Calculated properties

Ca2Ag3Zn4 (Fmmm, orthorhombic) by r2SCAN -> reflectivity for light of wavelength 450 nm 75 %, reflectivity for light of wavelength 550 nm 79 %, reflectivity for light of wavelength 633 nm 81 %, reflectivity for light of wavelength 650 nm 81 %
C12H2Cl2N8O14 (P21/c, monoclinic) by r2SCAN+rVV10 -> 2p-projected electron count per C site in the occupied bands 2.3, DOS-weighted average of E − E_VBM over occupied C 2p states -5.58 eV, 1s-projected electron count per H site in the occupied bands 0.4, DOS-weighted average of E − E_VBM over occupied H 1s states -8.12 eV, 2p-projected electron count per O site in the occupied bands 4.3, DOS-weighted average of E − E_VBM over occupied O 2p states -3.79 eV
K4Cd2SnGe (Amm2) by r2SCAN -> shear modulus μ 9.1 GPa, Young's modulus of elasticity 23.1 GPa, Poisson's ratio σ 0.26, ρ 3.32 g/cm^3, bulk modulus B 16.1 GPa, elastic anisotropy (universal index) 1.3
Ba12Ag6Al (Im-3, cubic) by r2SCAN -> average Bader charge of Ba 0.88 e, average Bader charge of Ag -1.24 e, average Bader charge of Al -2.24 e
V7Co (I4/mmm) by r2SCAN -> interband part of Im ε(ω) at a photon energy of 3 eV 22, interband part of Im ε(ω) at a photon energy of 5 eV 9.4
Nb6GaSn (Amm2, orthorhombic) by r2SCAN -> DOS at E_F with SOC 0.56 per eV per atom
C9H11CuNO3 (P-1, triclinic) by r2SCAN+rVV10 -> volume per atom 9 A^3/atom
BaSrPt4 (F-43m, cubic) by r2SCAN -> DOS at the Fermi level 0.63 per eV per atom